{"formula": "monoclinic As1 O5 V1", "sg": "P2_1/c, #14", "case": "(010) slab", "xc": "G0W0@r2SCAN, with the vacuum from r2SCAN", "EA (G0W0, most stable surface) [eV]": 5.25, "E_vac − E_VBM (G0W0, lowest-energy surface) [eV]": 9.63}